r²SCAN+rVV10 run on trigonal NaBiZn2Te4 (space group P-3m1, No. 164) finished: formation energy = -0.5 eV/atom
r²SCAN+rVV10 run on MgRhCuSn (space group F-43m) finished: formation energy = -0.3 eV/atom
DFT-r2SCAN run on LuZrPd2 (space group Fm-3m) finished: formation energy = -0.7 eV/atom
r²SCAN+rVV10 run on tetragonal CsRbTe (space group P4/nmm, No. 129) finished: formation energy = -1.2 eV/atom
DFT-HSE06 run on chalcopyrite CGSe finished: formation energy = -0.6 eV/atom; vs experiment: formation enthalpy -316.6 kJ/mol, or -0.8203 eV/atom
DFT-r2SCAN run on tetragonal niobium oxide phosphate (space group P42/mbc, No. 135) finished: formation energy = -2.6 eV/atom
r²SCANh run on triclinic HgSnP2Se6 (space group P-1, No. 2) finished: formation energy = -0.3 eV/atom
rev-vdW-DF2 run on monoclinic ordered GeTe0.5S0.5 (space group Cm, No. 8) finished: formation energy = -0.2 eV/atom
r²SCAN+rVV10 run on Na2PoTe (space group Cmcm) finished: formation energy = -0.7 eV/atom
DFT-r2SCAN run on orthorhombic Li6TiSi2O9 (space group Cmc21, No. 36) finished: formation energy = -2.7 eV/atom
DFT-r2SCAN run on perovskite neodymium scandium oxide finished: formation energy = -3.8 eV/atom
DFT-r2SCAN run on cubic HfFeSn (space group F-43m, No. 216) finished: formation energy = -0.1 eV/atom
DFT-r2SCAN run on Li3CoNi3Al7 (space group R-3) finished: formation energy = -0.5 eV/atom
r²SCAN+rVV10 run on tetragonal Cs3Sn2I2Br5 (space group I4/mmm, No. 139) finished: formation energy = -1.4 eV/atom
DFT-r2SCAN run on hexagonal LiMg2Ga3 (space group P63/mmc, No. 194) finished: formation energy = -0.2 eV/atom
r²SCAN+rVV10 run on rhombohedral barium carbodiimide (space group R-3m, No. 166) finished: formation energy = -1.0 eV/atom; vs experiment: BaCN2 (phase not stated): formation enthalpy -63.6 kcal/mol (298 K)
r²SCAN+rVV10 run on tetragonal silver orthovanadate (space group I-42m, No. 121) finished: formation energy = -1.2 eV/atom
DFT-HSE06 run on Ba4SnS5 (space group I4/mmm) finished: formation energy = -1.9 eV/atom
r²SCAN+U run on tetragonal LiNi2FeO4 (space group I-4m2, No. 119) finished: formation energy = -1.6 eV/atom
DFT-r2SCAN run on MgCd3 (space group Imm2) finished: formation energy = 0.0 eV/atom; vs experiment: MgCd3 (P63/mmc): formation enthalpy -20.8 kJ/mol, or -0.0538 eV/atom (298 K)
DFT-r2SCAN run on tetragonal LaYB4C4 (space group P4/m, No. 83) finished: formation energy = -0.5 eV/atom
r²SCAN+rVV10 run on tetragonal tungsten sulfide tetrachloride (space group I4/m, No. 87) finished: formation energy = -0.8 eV/atom
DFT-r2SCAN run on Mo4TcSiB2 (space group I4/mcm) finished: formation energy = -0.4 eV/atom
DFT-r2SCAN run on trigonal Pb5Zn8S8 (space group P3m1, No. 156) finished: formation energy = -0.7 eV/atom
r²SCAN+rVV10 run on RbAuC4 (space group R-3m) finished: formation energy = -0.1 eV/atom
r²SCAN+rVV10 run on KSnClF2 (space group P21/m) finished: formation energy = -2.3 eV/atom
DFT-r2SCAN run on tetragonal TaSiSb (space group P4/nmm, No. 129) finished: formation energy = -0.3 eV/atom
DFT-r2SCAN run on trigonal Rb2Sr(TeO3)2 (space group P-3, No. 147) finished: formation energy = -1.8 eV/atom
optB86b-vdW run on SbSeBr (space group Pnma) finished: formation energy = -0.4 eV/atom
r²SCAN+rVV10 run on orthorhombic Gd2SnS5 (space group Pbam, No. 55) finished: formation energy = -1.7 eV/atom
DFT-r2SCAN run on half-Heusler MgAuSn finished: formation energy = -0.5 eV/atom
HSE06+D3 run on monoclinic ordered HfSe0.4S2.6 (space group P21/m, No. 11) finished: formation energy = -1.4 eV/atom